gallium sulfide Ga3S4 (space group R-3m)
functional: r²SCAN+rVV10
calculated E_g: 0.00 eV

Sn2O4Se (space group P2_1/c)
functional: r²SCAN+rVV10
calculated direct band gap: 0.25 eV